First-principles data

## GdWO4Cl in C2/m
DFT-r2SCAN results
electron effective mass: 1.60 m0

## RaH2Cl4 in Fddd
r2SCAN+rVV10 results
electron effective mass: 0.49 m0

## ilmenite-type TlSbO3 in R-3
r2SCAN+rVV10 results
electron effective mass: 1.70 m0

## K3Mn2GeCl9 in P-3m1
r2SCAN+U+rVV10 results
electron effective mass: 0.65 m0

## Tl2SeBr4Cl2 in I4/mmm
r2SCAN+rVV10 results
electron effective mass: 0.41 m0

## Na3Ba2NpO6 in C2/m
DFT-r2SCAN results
electron effective mass: 11.00 m0

## Li12Mo5O17 in P-1
r2SCAN+U results
electron effective mass: 5.00 m0

## Al2SeSBr2 in Cm
r2SCAN+rVV10 results
electron effective mass: 0.50 m0

## Cs2SrPbBr6 in P4/mmm
r2SCAN+rVV10 results
electron effective mass: 0.30 m0

## Ce2W3O12 in C2/c
r2SCAN+U results
electron effective mass: 2.80 m0

## CaPdF4 in P21/c
DFT-r2SCAN results
electron effective mass: 10.00 m0

## Y2In3NpTe6 in C2/m
r2SCAN+rVV10 results
electron effective mass: 0.62 m0